Relaxed structures from a DFT study of these cases:
- a Si dangling bond (backed by two N and one O) with added NH2 near the interface of Si4O5N2 on Si(001)
- a Si dangling bond (backed by two N and one O) near the interface of Si4O5N2 on Si(001)

They can include metastable forms and reference structures, such as a clean host or a free molecule. Learned potentials proposed many of the starting structures, and made any amorphous part.

A periodic cell (H7N23O54Si154), relaxed in r2SCAN:
238
Lattice="11.5491 0 0 0 11.5491 0 -0.5436 -0.5228 28.8671" pbc="T T T"
O 10.879 7.273 0.17
O 3.278 11.331 0.322
O 0.368 11.358 0.293
Si 10.273 11.423 0.496
Si 9.275 3.843 0.587
O 5.145 6.032 0.595
Si 4.555 7.539 0.65
Si 4.921 11.26 0.616
Si 2.191 3.565 0.667
Si 5.198 3.295 0.834
Si 9.434 7.447 1.004
Si 2.255 7.586 1.018
Si 1.819 11.356 1.115
Si 9.542 1.788 1.819
O 5.543 8.083 1.827
Si 5.462 5.247 2.043
Si 1.775 5.528 2.03
Si 9.533 9.581 1.957
Si 5.474 1.46 2.13
Si 1.823 1.828 2.234
Si 9.347 5.521 2.239
Si 5.518 9.673 2.278
Si 1.8 9.426 2.373
Si 7.569 1.719 3.267
Si 11.339 1.86 3.413
Si 7.37 5.611 3.433
Si 11.383 5.561 3.427
Si 7.6 9.657 3.387
Si 3.636 5.564 3.507
Si 11.322 9.456 3.509
Si 3.687 1.724 3.627
Si 3.674 9.57 3.732
Si 7.485 3.648 4.738
Si 7.488 7.618 4.71
Si 7.575 -0.066 4.821
Si 11.345 7.501 4.811
Si 11.354 11.448 4.781
Si 3.692 3.686 4.913
Si 11.367 3.705 4.859
Si 3.691 7.518 4.87
Si 3.636 11.449 5.049
Si 9.4 7.535 6.137
Si 1.662 -0.114 6.249
Si 9.472 -0.107 6.193
Si 1.74 3.683 6.232
Si 5.636 3.67 6.218
Si 9.407 3.7 6.164
Si 1.729 7.536 6.182
Si 5.632 7.56 6.186
Si 5.652 11.425 6.222
Si 5.647 5.627 7.549
Si 9.417 5.63 7.538
Si 1.709 9.476 7.531
Si 9.445 9.479 7.512
Si 1.724 1.781 7.609
Si 5.626 1.765 7.595
Si 9.454 1.792 7.571
Si 1.745 5.629 7.572
Si 5.617 9.482 7.555
Si 3.681 1.752 8.919
Si 7.538 1.758 8.945
Si 3.699 5.634 8.911
Si 7.534 5.63 8.947
Si 11.357 5.633 8.919
Si 3.649 9.497 8.869
Si 7.541 9.488 8.912
Si 11.362 9.485 8.902
Si 11.368 1.779 8.956
Si 3.667 7.597 10.249
Si -0.164 -0.162 10.309
Si 3.668 -0.169 10.282
Si 7.534 -0.161 10.323
Si -0.165 3.698 10.287
Si 3.693 3.678 10.256
Si 7.529 3.683 10.275
Si -0.163 7.585 10.269
Si 7.54 7.579 10.281
Si 9.45 3.647 11.611
Si 1.782 3.659 11.629
Si 5.606 3.686 11.627
Si 9.477 7.602 11.626
Si 5.59 7.659 11.606
Si 1.776 -0.173 11.685
Si 5.574 -0.162 11.663
Si 9.471 -0.158 11.681
Si 1.759 7.558 11.653
Si 9.504 5.611 12.843
Si 5.548 5.696 12.847
Si 5.579 1.758 13.015
Si 9.466 1.763 13.046
Si 1.777 5.583 12.96
Si 1.764 1.757 13.052
Si 1.819 9.46 13.078
Si 5.63 9.519 13.11
Si 9.467 9.488 13.072
Si 7.533 5.785 14.03
Si -0.184 5.43 14.251
Si 3.71 5.664 14.318
Si -0.161 1.708 14.435
Si 7.506 1.729 14.368
Si 3.689 1.813 14.433
Si -0.134 9.411 14.4
Si 3.729 9.453 14.527
Si 7.577 9.622 14.51
Si 7.364 3.866 15.266
Si -0.09 7.352 15.53
Si 7.559 7.548 15.591
Si -0.17 -0.238 15.801
Si 3.747 -0.101 15.806
Si -0.211 3.605 15.841
Si 3.649 3.798 15.763
Si 3.753 7.465 15.879
Si 7.655 -0.011 16.039
Si 9.117 3.858 16.712
Si 5.673 4.434 16.802
Si 9.523 7.073 16.772
Si 5.806 6.789 16.939
Si 1.711 6.859 16.947
Si 1.759 0.151 17.02
H 1.743 1.65 17.06
Si 1.756 4.34 17.114
Si 5.613 -0.032 17.27
N 9.324 5.416 17.406
Si 9.709 -0.044 17.481
O 8.353 2.731 17.706
O 5.434 10.075 18.12
O 1.38 7.832 18.24
O 6.117 3.939 18.345
N 5.702 1.34 18.408
N 9.824 7.614 18.412
O 10.263 1.108 18.55
O 6.299 6.969 18.5
O 9.525 10.215 18.454
Si 6.974 2.573 18.57
O 2.059 3.662 18.597
Si 9.739 5.987 18.943
Si 1.889 -0.082 19.352
Si 9.436 8.917 19.415
Si 4.477 9.916 19.44
N 3.626 -0.12 19.479
O 11.163 5.415 19.47
O 3.454 8.651 19.515
Si 1.844 8.35 19.694
Si 4.59 1.302 19.78
Si 7.167 7.044 19.869
Si 10.903 1.299 20.048
N 1.078 1.44 19.964
O 7.56 2.264 20.038
N 7.845 8.638 19.994
Si 1.962 2.983 20.083
N 8.511 5.911 20.11
N 1.244 9.969 20.093
N 3.48 2.387 20.656
O 1.398 7.071 20.685
O 5.456 9.711 20.723
O 7.645 -0.343 20.772
Si 0.471 5.673 20.832
O 10.416 9.006 20.764
O 10.627 -0.03 20.918
O 10.234 2.497 20.926
H 6.169 6.83 20.919
O 1.349 4.261 20.997
Si 7.059 9.723 21.031
Si 7.168 1.16 21.176
Si -0.068 10.179 21.198
N 5.503 1.205 21.287
Si 9.018 5.643 21.724
H 4.156 10.689 21.879
N 10.757 5.863 22.034
Si 4.021 1.442 22.12
O 8.625 4.147 22.189
N 3.546 -0.178 22.296
Si 9.298 2.685 22.262
O 8.083 1.616 22.423
H 2.628 11 22.425
O 8.08 6.681 22.549
O 7.296 9.252 22.574
O 0.566 10.386 22.699
Si 7.199 7.804 23.305
O 5.602 7.441 23.355
O 3.819 2.06 23.619
O 10.154 2.526 23.612
Si 10.94 6.157 23.729
H 1.25 4.737 23.752
O 10.756 7.742 24.085
Si 0.894 10.905 24.243
H 7.037 4.384 24.327
N 0.84 5.463 24.327
O 3.176 8.101 24.337
O 9.618 5.529 24.454
O 2.325 0.03 24.564
O -0.142 0.513 24.623
Si 4.663 7.522 24.677
Si 3.512 1.07 24.926
N 7.797 7.748 24.911
Si 10.384 1.695 24.974
N 7.076 4.957 25.157
N 0.806 9.479 25.163
Si 8.354 6.085 25.312
O 4.851 0.287 25.408
O 4.567 6.034 25.356
Si 10.836 8.748 25.365
O 9.724 9.918 25.447
O 9.09 0.957 25.614
Si 2.146 8.513 25.551
N 5.335 8.622 25.815
O 10.942 2.761 26.035
Si 1.322 5.56 25.983
Si 7.017 8.835 26.025
N 7.213 10.559 26.014
O 3.022 2.006 26.151
Si 5.703 5.161 26.157
O 1.765 7.093 26.231
Si 8.834 11.032 26.245
O 2.466 4.512 26.435
Si 5.873 -0.068 26.636
O 10.823 7.912 26.74
O 2.918 9.393 26.651
N 5.083 3.697 26.804
N 8.832 6.147 26.941
Si 3.392 3.322 27.038
N -0.027 5.255 27.014
Si 4.413 9.109 27.167
O 6.441 1.305 27.287
Si -0.412 3.619 27.381
O 6.258 6.059 27.402
Si 10.419 6.498 27.434
O 7.431 8.391 27.54
O 9.182 11.029 27.835
Si 6.066 2.764 27.922
Si 7.594 6.806 27.942
N 5.06 10.547 27.871
O 0.729 2.84 28.204
O 4.336 7.896 28.215
O 9.903 3.624 28.391
O 7.44 3.436 28.451
H 1.181 7.303 28.533
N 3.188 3.007 28.751

A periodic cell (H7N23O54Si154), relaxed in r2SCAN:
238
Lattice="11.5491 0 0 0 11.5491 0 -0.5436 -0.5228 28.8671" pbc="T T T"
O 10.926 7.283 0.16
O 3.324 11.332 0.337
O 0.416 11.353 0.309
Si 10.321 11.419 0.502
Si 9.315 3.842 0.562
O 5.174 6.025 0.604
Si 4.965 11.252 0.642
Si 2.196 3.566 0.665
Si 4.594 7.534 0.665
Si 5.195 3.283 0.841
Si 9.485 7.446 1.003
Si 2.289 7.59 1.006
Si 1.864 11.355 1.128
Si 9.571 1.79 1.809
O 5.547 8.063 1.878
Si 5.486 5.234 2.048
Si 1.803 5.534 2.025
Si 9.566 9.579 1.958
Si 5.494 1.457 2.148
Si 1.846 1.831 2.239
Si 9.402 5.514 2.224
Si 5.542 9.661 2.303
Si 1.831 9.422 2.377
Si 7.594 1.722 3.265
Si 11.359 1.86 3.412
Si 7.409 5.599 3.415
Si 11.416 5.564 3.432
Si 7.63 9.65 3.39
Si 3.658 5.563 3.509
Si 11.35 9.455 3.511
Si 3.703 1.726 3.638
Si 3.692 9.569 3.748
Si 7.505 3.648 4.736
Si 7.507 7.607 4.702
Si 7.589 -0.067 4.817
Si 11.361 7.502 4.814
Si 11.367 11.448 4.782
Si 3.702 3.689 4.918
Si 11.384 3.704 4.859
Si 3.701 7.514 4.877
Si 3.64 11.45 5.058
Si 9.411 7.533 6.136
Si 9.481 -0.107 6.192
Si 1.748 3.683 6.238
Si 5.648 3.673 6.214
Si 9.42 3.7 6.163
Si 1.738 7.535 6.189
Si 5.646 7.555 6.181
Si 5.661 11.425 6.22
Si 1.666 -0.113 6.257
Si 5.648 5.627 7.549
Si 9.419 5.63 7.538
Si 1.707 9.475 7.536
Si 5.618 9.48 7.548
Si 9.444 9.479 7.508
Si 1.722 1.782 7.614
Si 5.625 1.766 7.59
Si 9.456 1.793 7.569
Si 1.743 5.629 7.578
Si 3.679 1.754 8.919
Si 7.535 1.76 8.939
Si 3.697 5.633 8.912
Si 7.532 5.631 8.944
Si 11.352 5.633 8.924
Si 3.648 9.495 8.868
Si 7.537 9.49 8.906
Si 11.354 9.485 8.903
Si 11.362 1.781 8.959
Si -0.181 -0.161 10.31
Si 3.655 -0.168 10.28
Si 7.519 -0.159 10.314
Si -0.181 3.698 10.293
Si 3.68 3.679 10.257
Si 7.516 3.683 10.269
Si -0.18 7.587 10.271
Si 3.656 7.596 10.251
Si 7.527 7.582 10.274
Si 9.428 3.648 11.611
Si 1.765 3.661 11.632
Si 5.593 3.688 11.624
Si 9.454 7.605 11.625
Si 5.58 7.66 11.604
Si 1.757 -0.17 11.682
Si 5.56 -0.159 11.656
Si 9.448 -0.154 11.678
Si 1.741 7.56 11.65
Si 9.469 5.614 12.84
Si 5.533 5.697 12.844
Si 5.556 1.761 13.008
Si 9.43 1.765 13.047
Si 1.745 5.588 12.96
Si 1.734 1.757 13.053
Si 1.794 9.463 13.074
Si 5.609 9.523 13.103
Si 9.434 9.494 13.067
Si 7.507 5.773 14.047
Si -0.227 5.434 14.246
Si 3.686 5.678 14.3
Si -0.201 1.713 14.432
Si 7.47 1.729 14.376
Si 3.665 1.815 14.424
Si -0.168 9.415 14.385
Si 3.707 9.458 14.517
Si 7.543 9.625 14.513
Si 7.313 3.857 15.292
Si -0.145 7.362 15.52
Si 7.514 7.55 15.592
Si 3.6 3.81 15.732
Si -0.221 -0.24 15.788
Si 3.731 -0.099 15.801
Si -0.284 3.61 15.838
Si 3.723 7.476 15.868
Si 7.601 -0.008 16.052
Si 9.043 3.853 16.764
Si 5.602 4.445 16.799
Si 9.47 7.082 16.775
Si 5.765 6.798 16.95
Si 1.668 6.88 16.912
Si 1.723 0.167 16.969
H 1.71 1.665 17.021
Si 1.692 4.377 17.047
Si 5.564 -0.034 17.312
N 9.267 5.427 17.413
Si 9.651 -0.051 17.468
O 8.279 2.768 17.812
O 1.345 7.84 18.216
O 5.373 10.094 18.184
O 6.006 3.954 18.35
N 5.631 1.338 18.449
N 9.755 7.631 18.415
O 10.203 1.099 18.534
O 1.998 3.723 18.532
O 6.265 6.97 18.51
O 9.447 10.226 18.456
Si 6.869 2.604 18.628
Si 9.681 6.004 18.948
Si 1.82 -0.081 19.284
Si 9.364 8.931 19.422
N 3.541 -0.118 19.533
O 11.114 5.438 19.453
O 3.401 8.656 19.532
Si 4.417 9.928 19.511
Si 1.791 8.364 19.671
Si 4.506 1.3 19.808
N 1.021 1.492 19.882
Si 7.118 7.057 19.89
Si 10.846 1.312 20.025
Si 1.912 3.046 20.005
N 7.776 8.663 20.015
N 1.174 9.981 20.048
O 7.338 2.337 20.146
N 8.468 5.921 20.127
N 3.458 2.522 20.585
O 1.344 7.095 20.668
O 7.525 -0.297 20.81
Si 0.427 5.697 20.811
O 10.351 9.022 20.761
O 5.382 9.705 20.793
O 10.638 -0.006 20.936
O 10.114 2.483 20.884
H 6.124 6.829 20.939
O 1.304 4.287 20.956
Si 6.988 9.744 21.066
Si -0.108 10.166 21.2
Si 7.001 1.181 21.26
N 5.314 1.116 21.374
H 1.829 0.675 21.482
Si 9 5.643 21.734
N 10.738 5.864 22.027
Si 3.838 1.62 22.11
N 2.549 0.493 22.163
O 8.61 4.152 22.222
H 2.782 11.063 22.183
Si 9.231 2.664 22.261
O 7.969 1.649 22.469
O 8.088 6.698 22.558
O 7.287 9.272 22.601
O 0.518 10.277 22.705
Si 7.221 7.819 23.325
O 5.635 7.428 23.383
O 10.169 2.45 23.55
O 3.991 2.002 23.689
Si 10.96 6.156 23.718
H 1.196 4.66 23.764
O 10.811 7.738 24.07
Si 1.058 10.889 24.172
H 7.07 4.382 24.342
N 0.861 5.448 24.303
O 3.237 8.115 24.361
O 9.64 5.532 24.452
O 2.565 -0.164 24.614
O 0.097 0.573 24.565
Si 4.712 7.524 24.711
Si 10.524 1.67 24.918
N 7.84 7.756 24.922
Si 3.613 1.022 24.982
N 0.886 9.484 25.148
N 7.106 4.96 25.17
Si 8.385 6.09 25.319
Si 10.919 8.751 25.341
O 4.601 6.04 25.397
O 9.802 9.912 25.423
O 4.98 0.304 25.464
O 9.257 0.921 25.597
Si 2.202 8.509 25.574
N 5.393 8.635 25.836
O 11.057 2.782 25.953
Si 1.351 5.542 25.961
Si 7.077 8.842 26.045
N 7.302 10.563 26.044
O 3.055 1.958 26.176
Si 5.738 5.152 26.179
O 1.807 7.068 26.209
Si 8.933 11.019 26.242
O 2.484 4.471 26.399
Si 5.976 -0.068 26.696
O 10.883 7.91 26.718
O 2.965 9.342 26.717
N 5.109 3.681 26.814
N 8.875 6.153 26.943
Si 3.415 3.301 27.035
N 0.007 5.247 27.006
Si 4.477 9.105 27.198
Si -0.386 3.604 27.335
O 6.537 1.308 27.355
O 6.303 6.043 27.423
Si 10.466 6.506 27.421
O 7.476 8.386 27.559
O 9.261 11.018 27.834
N 5.124 10.545 27.905
Si 6.088 2.764 27.953
Si 7.638 6.798 27.952
O 0.719 2.834 28.216
O 9.868 3.554 28.268
O 4.439 7.895 28.253
O 7.419 3.485 28.521
H 1.221 7.309 28.52
N 3.192 3.006 28.749

A periodic cell (H7N23O54Si154), relaxed in r2SCAN:
238
Lattice="11.5491 0 0 0 11.5491 0 -0.5436 -0.5228 28.8671" pbc="T T T"
O 10.877 7.277 0.172
O 3.281 11.333 0.324
O 0.37 11.358 0.293
Si 10.275 11.424 0.494
Si 9.275 3.846 0.591
O 5.145 6.03 0.598
Si 4.923 11.258 0.624
Si 2.187 3.566 0.667
Si 4.556 7.537 0.654
Si 5.199 3.296 0.839
Si 9.431 7.448 1.006
Si 2.255 7.587 1.019
Si 1.821 11.357 1.116
Si 9.542 1.789 1.818
O 5.542 8.082 1.832
Si 5.462 5.248 2.048
Si 1.774 5.529 2.03
Si 9.532 9.583 1.957
Si 5.475 1.46 2.134
Si 1.821 1.829 2.234
Si 9.345 5.523 2.242
Si 5.518 9.671 2.285
Si 1.801 9.427 2.375
Si 7.57 1.72 3.269
Si 11.338 1.861 3.413
Si 7.369 5.612 3.437
Si 11.382 5.562 3.429
Si 7.601 9.658 3.389
Si 3.635 5.564 3.508
Si 11.322 9.457 3.509
Si 3.686 1.726 3.628
Si 3.673 9.571 3.736
Si 7.486 3.649 4.74
Si 7.488 7.619 4.712
Si 7.575 -0.065 4.822
Si 11.344 7.502 4.811
Si 11.354 11.448 4.781
Si 3.692 3.687 4.914
Si 11.367 3.705 4.86
Si 3.69 7.518 4.872
Si 3.636 11.45 5.05
Si 9.4 7.536 6.139
Si 1.662 -0.112 6.25
Si 9.472 -0.106 6.194
Si 1.739 3.684 6.233
Si 5.636 3.671 6.219
Si 9.407 3.701 6.165
Si 1.729 7.537 6.183
Si 5.632 7.561 6.187
Si 5.652 11.426 6.223
Si 9.418 5.631 7.539
Si 1.71 9.477 7.531
Si 9.445 9.48 7.513
Si 1.724 1.782 7.609
Si 5.626 1.766 7.596
Si 9.455 1.793 7.572
Si 1.746 5.63 7.572
Si 5.648 5.628 7.55
Si 5.618 9.484 7.555
Si 3.681 1.753 8.92
Si 7.539 1.759 8.946
Si 3.699 5.635 8.911
Si 7.535 5.631 8.947
Si 11.358 5.633 8.92
Si 3.65 9.498 8.868
Si 7.541 9.489 8.913
Si 11.363 9.486 8.902
Si 11.368 1.78 8.957
Si 3.668 7.598 10.248
Si -0.162 -0.161 10.309
Si 3.669 -0.168 10.282
Si 7.535 -0.16 10.323
Si -0.164 3.7 10.287
Si 3.694 3.679 10.256
Si 7.53 3.684 10.276
Si -0.161 7.586 10.268
Si 7.541 7.58 10.281
Si 9.452 3.648 11.611
Si 1.783 3.66 11.629
Si 5.607 3.687 11.628
Si 9.479 7.603 11.625
Si 5.59 7.66 11.605
Si 1.777 -0.172 11.685
Si 5.575 -0.161 11.662
Si 9.473 -0.157 11.681
Si 1.761 7.559 11.652
Si 9.506 5.613 12.842
Si 5.548 5.698 12.847
Si 5.579 1.76 13.015
Si 9.47 1.764 13.045
Si 1.779 5.585 12.959
Si 1.765 1.758 13.051
Si 1.821 9.46 13.077
Si 5.631 9.52 13.109
Si 9.47 9.489 13.071
Si 7.534 5.788 14.027
Si -0.181 5.432 14.249
Si 3.711 5.665 14.318
Si -0.158 1.707 14.435
Si 7.509 1.731 14.364
Si 3.689 1.814 14.434
Si -0.131 9.413 14.4
Si 3.73 9.454 14.526
Si 7.579 9.623 14.507
Si 7.368 3.869 15.262
Si -0.088 7.354 15.528
Si 7.561 7.55 15.59
Si -0.163 -0.238 15.803
Si 3.741 -0.101 15.806
Si -0.205 3.607 15.838
Si 3.651 3.799 15.764
Si 3.753 7.467 15.879
Si 7.659 -0.009 16.031
Si 9.124 3.861 16.705
Si 5.677 4.436 16.798
Si 9.524 7.075 16.77
Si 5.807 6.791 16.936
Si 1.711 6.86 16.949
Si 1.76 0.145 17.036
H 1.747 1.645 17.068
Si 1.758 4.342 17.115
Si 5.615 -0.03 17.257
N 9.327 5.417 17.403
Si 9.709 -0.044 17.476
O 8.36 2.732 17.694
O 5.442 10.077 18.109
O 1.375 7.83 18.243
O 6.126 3.943 18.342
N 5.706 1.348 18.388
N 9.823 7.616 18.409
O 9.517 10.216 18.448
O 10.262 1.108 18.543
O 6.298 6.967 18.498
Si 6.982 2.575 18.558
O 2.06 3.665 18.598
Si 9.741 5.988 18.941
Si 1.894 -0.084 19.377
Si 9.434 8.919 19.412
Si 4.48 9.919 19.425
N 3.637 -0.113 19.466
O 11.165 5.417 19.469
O 3.451 8.659 19.499
Si 1.842 8.355 19.694
Si 4.594 1.315 19.757
Si 7.167 7.041 19.866
Si 10.902 1.299 20.041
N 1.075 1.443 19.961
O 7.57 2.257 20.023
N 7.843 8.635 19.991
Si 1.96 2.982 20.082
N 8.513 5.91 20.109
N 1.238 9.966 20.097
N 3.477 2.38 20.651
O 1.401 7.071 20.686
O 5.454 9.708 20.712
O 7.645 -0.347 20.769
Si 0.474 5.674 20.831
O 10.409 9.006 20.76
O 10.625 -0.03 20.909
O 10.232 2.498 20.918
H 6.17 6.825 20.916
O 1.35 4.262 20.997
Si 7.055 9.72 21.024
Si 7.169 1.158 21.162
Si -0.075 10.179 21.202
N 5.504 1.212 21.261
Si 9.021 5.643 21.722
H 4.083 10.679 21.788
N 10.759 5.863 22.034
Si 4.016 1.41 22.1
N 3.453 -0.196 22.188
O 8.629 4.146 22.191
Si 9.298 2.682 22.254
O 8.079 1.618 22.413
O 8.081 6.678 22.55
O 7.29 9.25 22.57
O 0.499 10.368 22.722
H 3.071 10.977 23.029
Si 7.199 7.803 23.302
O 5.601 7.441 23.359
O 3.821 2 23.613
O 10.159 2.514 23.602
Si 10.942 6.156 23.728
H 1.259 4.744 23.753
O 10.761 7.739 24.09
Si 0.887 10.9 24.234
H 7.037 4.387 24.325
N 0.842 5.463 24.33
O 3.18 8.114 24.344
O 9.619 5.528 24.455
O 2.354 -0.01 24.562
O -0.094 0.542 24.652
Si 4.665 7.524 24.681
N 7.798 7.749 24.909
Si 3.51 1.072 24.955
Si 10.393 1.701 24.973
N 7.076 4.958 25.157
N 0.809 9.484 25.172
Si 8.356 6.085 25.311
O 4.846 0.287 25.43
O 4.565 6.035 25.36
Si 10.84 8.748 25.365
O 9.729 9.921 25.439
O 9.102 0.952 25.604
Si 2.148 8.518 25.56
N 5.338 8.624 25.818
O 10.926 2.78 26.034
Si 1.322 5.565 25.986
Si 7.021 8.836 26.024
N 7.218 10.56 26.015
O 3.001 2.016 26.155
Si 5.703 5.16 26.158
O 1.768 7.097 26.233
Si 8.84 11.033 26.242
O 2.468 4.521 26.441
Si 5.881 -0.071 26.65
O 10.822 7.918 26.744
O 2.924 9.395 26.661
N 5.081 3.694 26.804
N 8.833 6.148 26.941
Si 3.389 3.331 27.047
N -0.026 5.262 27.018
Si 4.419 9.107 27.174
O 6.445 1.306 27.294
Si -0.414 3.627 27.384
O 6.258 6.056 27.404
Si 10.418 6.504 27.436
O 7.432 8.39 27.54
O 9.187 11.03 27.832
Si 6.067 2.766 27.927
Si 7.595 6.805 27.942
N 5.068 10.543 27.881
O 0.732 2.845 28.198
O 4.342 7.891 28.218
O 7.442 3.439 28.45
O 9.908 3.633 28.402
H 1.182 7.305 28.534
N 3.188 3.008 28.756

A periodic cell (H7N23O54Si154), relaxed in r2SCAN:
238
Lattice="11.5491 0 0 0 11.5491 0 -0.5436 -0.5228 28.8671" pbc="T T T"
O 10.889 7.247 0.173
O 0.382 11.339 0.29
O 3.292 11.315 0.315
Si 10.287 11.403 0.498
Si 2.194 3.531 0.634
Si 9.281 3.824 0.578
O 5.138 6.009 0.584
Si 4.561 7.52 0.65
Si 4.935 11.241 0.616
Si 5.196 3.266 0.809
Si 9.443 7.425 1.006
Si 2.26 7.574 1.01
Si 1.833 11.337 1.113
Si 9.55 1.772 1.814
O 5.542 8.057 1.835
Si 5.458 5.218 2.029
Si 1.783 5.505 2.006
Si 9.542 9.563 1.955
Si 5.482 1.445 2.125
Si 1.83 1.813 2.224
Si 9.352 5.498 2.235
Si 5.526 9.651 2.277
Si 1.81 9.411 2.373
Si 7.575 1.709 3.263
Si 11.347 1.851 3.408
Si 11.393 5.546 3.416
Si 7.369 5.593 3.422
Si 7.607 9.642 3.385
Si 3.637 5.548 3.496
Si 11.33 9.444 3.508
Si 3.692 1.717 3.621
Si 3.682 9.56 3.732
Si 7.488 3.639 4.736
Si 7.49 7.602 4.703
Si 7.578 -0.077 4.816
Si 11.35 7.487 4.805
Si 11.359 11.44 4.777
Si 3.695 3.678 4.909
Si 11.373 3.696 4.855
Si 3.695 7.504 4.864
Si 3.64 11.442 5.044
Si 9.403 7.526 6.132
Si 9.475 -0.11 6.189
Si 1.743 3.679 6.231
Si 5.638 3.667 6.216
Si 9.411 3.696 6.161
Si 1.733 7.529 6.178
Si 5.635 7.552 6.183
Si 1.666 11.432 6.247
Si 5.655 11.423 6.219
Si 9.419 5.626 7.54
Si 1.712 9.472 7.528
Si 5.618 9.479 7.549
Si 9.446 9.475 7.506
Si 1.726 1.778 7.607
Si 5.626 1.764 7.593
Si 9.456 1.79 7.569
Si 1.748 5.626 7.572
Si 5.65 5.624 7.552
Si 3.681 1.755 8.919
Si 7.539 1.763 8.943
Si 3.7 5.635 8.914
Si 11.36 5.633 8.92
Si 3.651 9.499 8.868
Si 7.541 9.493 8.907
Si 11.362 9.487 8.898
Si 11.369 1.781 8.955
Si 7.536 5.632 8.953
Si -0.164 -0.158 10.307
Si 3.666 -0.164 10.282
Si 7.532 -0.155 10.319
Si -0.164 3.7 10.29
Si 3.691 3.681 10.259
Si 7.528 3.683 10.282
Si -0.163 7.59 10.267
Si 3.668 7.601 10.251
Si 7.54 7.59 10.282
Si 1.78 3.665 11.636
Si 5.601 3.689 11.635
Si 9.453 3.652 11.617
Si 9.478 7.618 11.625
Si 5.59 7.673 11.61
Si 1.774 -0.163 11.687
Si 5.573 -0.15 11.662
Si 9.468 -0.145 11.678
Si 1.758 7.572 11.653
Si 9.496 5.626 12.837
Si 5.55 5.707 12.845
Si 5.566 1.762 13.027
Si 1.772 5.599 12.957
Si 1.763 1.763 13.062
Si 9.473 1.769 13.056
Si 1.818 9.474 13.082
Si 5.622 9.538 13.114
Si 9.474 9.508 13.072
Si 7.531 5.785 14.039
Si -0.197 5.461 14.243
Si 3.709 5.69 14.307
Si 7.504 1.738 14.365
Si -0.132 9.459 14.41
Si -0.155 1.71 14.455
Si 3.677 1.805 14.46
Si 3.722 9.49 14.54
Si 7.577 9.633 14.497
Si 7.355 3.867 15.284
Si -0.11 7.394 15.516
Si 7.545 7.562 15.584
Si 3.631 3.822 15.739
Si -0.233 3.632 15.821
Si -0.111 -0.216 15.856
Si 3.698 -0.092 15.873
Si 3.745 7.496 15.87
Si 7.663 -0.005 16.021
Si 9.107 3.88 16.735
Si 5.646 4.454 16.795
Si 9.507 7.103 16.765
Si 5.793 6.809 16.938
Si 1.691 6.922 16.925
Si 1.723 4.425 17.034
H 1.764 1.654 17.133
Si 1.759 0.151 17.216
Si 5.632 -0.048 17.251
N 9.32 5.447 17.401
Si 9.707 -0.034 17.465
O 8.365 2.797 17.794
O 5.498 10.076 18.142
O 1.363 7.863 18.245
O 6.076 3.964 18.343
N 5.738 1.351 18.369
N 9.788 7.647 18.408
O 10.24 1.123 18.535
O 2.009 3.814 18.536
O 6.297 6.98 18.499
O 9.471 10.249 18.462
Si 6.956 2.618 18.59
Si 9.726 6.02 18.938
N 3.691 -0.11 19.436
Si 9.392 8.945 19.41
Si 4.508 9.921 19.442
O 11.158 5.465 19.463
O 3.458 8.676 19.479
Si 1.963 0.003 19.675
Si 4.608 1.324 19.692
Si 1.851 8.388 19.691
N 1.035 1.61 19.948
Si 7.153 7.056 19.875
Si 10.883 1.352 20.02
Si 1.94 3.108 19.989
N 7.814 8.658 20.015
O 7.402 2.323 20.113
N 8.504 5.921 20.113
N 1.264 9.966 20.184
N 3.518 2.536 20.476
O 1.396 7.117 20.69
O 7.576 -0.308 20.825
Si 0.471 5.73 20.819
O 10.37 9.032 20.757
O 5.426 9.694 20.764
O 10.699 0.011 20.908
O 10.112 2.492 20.892
H 6.159 6.821 20.924
O 1.376 4.343 20.98
Si 7.024 9.734 21.061
Si 7.046 1.178 21.228
Si -0.098 10.166 21.215
N 5.358 1.125 21.302
N 2.583 0.349 21.711
Si 9.023 5.646 21.722
Si 3.858 1.597 21.944
N 10.759 5.878 22.028
H 2.842 11.006 22.124
H 1.755 0.652 22.213
O 8.631 4.161 22.233
Si 9.236 2.668 22.262
O 7.964 1.664 22.467
O 8.095 6.688 22.551
O 7.293 9.258 22.602
O 0.439 10.333 22.759
Si 7.213 7.8 23.311
O 5.62 7.418 23.362
O 3.833 1.929 23.534
O 10.167 2.413 23.553
H 1.314 4.793 23.709
Si 10.95 6.148 23.722
O 10.777 7.73 24.088
Si 0.937 10.845 24.247
H 7.059 4.371 24.314
N 0.847 5.45 24.32
O 3.196 8.077 24.347
O 2.469 -0.136 24.397
O 9.638 5.516 24.459
O 0.04 0.554 24.693
Si 4.685 7.497 24.683
Si 3.546 0.994 24.883
N 7.817 7.729 24.916
Si 10.444 1.662 24.953
N 7.092 4.936 25.151
N 0.841 9.447 25.195
Si 8.37 6.065 25.312
O 4.896 0.253 25.381
O 4.58 6.008 25.357
Si 10.865 8.72 25.373
O 9.765 9.898 25.444
O 9.163 0.904 25.587
Si 2.176 8.473 25.573
N 5.357 8.602 25.816
O 10.93 2.786 25.991
Si 1.334 5.527 25.974
Si 7.04 8.81 26.029
N 7.247 10.532 26.013
O 3.021 1.948 26.076
Si 5.717 5.128 26.15
O 1.804 7.049 26.246
Si 8.869 11.002 26.244
O 2.466 4.449 26.388
Si 5.906 -0.097 26.631
O 10.845 7.885 26.746
O 2.945 9.363 26.667
N 5.088 3.652 26.772
N 8.846 6.124 26.942
Si 3.396 3.264 26.994
N -0.01 5.234 27.013
Si 4.443 9.086 27.174
O 6.466 1.284 27.267
Si -0.411 3.599 27.362
O 6.272 6.016 27.402
Si 10.433 6.474 27.438
O 7.437 8.36 27.545
O 9.201 11.009 27.834
Si 6.076 2.738 27.908
Si 7.604 6.773 27.944
N 5.081 10.533 27.866
O 0.727 2.799 28.172
O 4.375 7.873 28.219
O 7.443 3.417 28.442
O 9.908 3.6 28.376
H 1.185 7.303 28.529
N 3.189 2.953 28.706
